Calculations on the neutral gallium vacancy in ScV2Ga4 [I4/mmm] (28-atom host supercell) with HSE12 yield a density of states within about 0.4 eV of the Fermi level of 0.379 states/eV per atom.
Calculations on Fe substituting for W (next to 4 V and 4 W) in NbVW2 [F-43m] (25% Fe) with DFT-PBEsol yield a density of states within about 0.4 eV of the Fermi level of 0.682 states/eV per atom.
Calculations on lead on the niobium site in 211 MAX phase Nb2AlC (1/16 substitution) with optB88-vdW yield a density of states within about 0.4 eV of the Fermi level of 0.410 states/eV per atom.
With DFT-r2SCAN, we obtain for a neutral Mo vacancy (site 3 of 3) in TaMo3Se6Te2 [P1] (24-atom cell) a density of states within about 0.4 eV of the Fermi level of 0.458 states/eV per atom.
With MS0, we obtain for HfZr2C3 [I4/mmm] a density of states within about 0.4 eV of the Fermi level of 0.135 states/eV per atom.
Calculations on Ca2Cu4Zn3Al [P-4m2] with DFT-HSE06 (remark: doubtful: the cells may differ in a second way, such as a distortion that only some of them made, so their differences needn't come from the stated change) yield a density of states within about 0.4 eV of the Fermi level of 0.358 states/eV per atom.
Calculations on Ni4AuIn [F-43m] with DFT-HSE06 (remark: not the ground state; doubtful) yield a density of states within about 0.4 eV of the Fermi level of 0.635 states/eV per atom.
Calculations on Nb substituting for W in Hf2W2C3Si [P63/mmc] (25% Nb) with DFT (LDA) yield a density of states within about 0.4 eV of the Fermi level of 0.346 states/eV per atom.
Calculations on Ta3Co4Ge2Si2 [Immm] with DFT-HSE06 yield a density of states within about 0.4 eV of the Fermi level of 0.299 states/eV per atom.
With DFT-r2SCAN, we obtain for Ru2RhCo3Al6 [P1] (remark: doubtful: a missing or small moment may come from starting with too little spin, or none) a density of states within about 0.4 eV of the Fermi level of 0.327 states/eV per atom.
With DFT-PBEsol, we obtain for Rh6Al6SiGe2 [R-3] a density of states within about 0.4 eV of the Fermi level of 0.401 states/eV per atom, a shear modulus (Hill average) of 75.31 GPa, a Young's modulus (Hill average) of 197.4 GPa, a highest zone-centre vibration of the computed cell of 363.7 cm⁻¹, an energy of mixing from Rh2Al2Si and Rh2Al2Ge in the P-3m1 structure of 0.690 meV/atom and a Poisson's ratio (Hill average) of 0.310.
With WC, we obtain for a neutral titanium-on-zinc antisite defect in Ti4Zn [I4/mmm] (25-atom host supercell) a density of states within about 0.4 eV of the Fermi level of 1.383 states/eV per atom.
Calculations on potassium on the strontium site (11-fold site) in Sr3Sn4Sb [I4/mcm] (1/12 substitution) with DFT-r2SCAN yield a density of states within about 0.4 eV of the Fermi level of 0.498 states/eV per atom.
With DFT-r2SCAN, we obtain for magnesium on the tin site in BaNi2SnSb [P4/nmm] (dopant: Mg, 10%) a density of states within about 0.4 eV of the Fermi level of 0.706 states/eV per atom.
With DFT-HSE06, we obtain for indium on the antimony site in Ba6PtSb2 [P31m] (1/6 substitution) a density of states within about 0.4 eV of the Fermi level of 0.695 states/eV per atom.
With r²SCAN+SOC, we obtain for zinc on the aluminum site (14-fold site) in IrCuAl2 [Cmme] (1/24 substitution) a density of states within about 0.4 eV of the Fermi level of 0.056 states/eV per atom.